Computed values

DFT-LDA predicts that EuPbTi2O6 [I-42m] has a density of 7.977 g/cm³, a mean distance to the nearest neighbour of 2.061 Å, a lattice constant a of 5.419 Å, a lattice constant c of 7.809 Å and a mean distance from the Pb site to its 12 nearest neighbours of 2.735 Å.